Calculated properties

Crystal & System & Functional & Longest intra-adsorbate Ni-C bond length [Å] & Longest C–C bond in the adsorbed species [Å] \\
\hline
Ni(CH2CHCH2)Cp adsorbed on Al/Ni-terminated NiAl(110) precovered with 3.2 I per nm² & supercell area of 0.94 nm² & rev-vdW-DF2 & 2.15 & 1.44 \\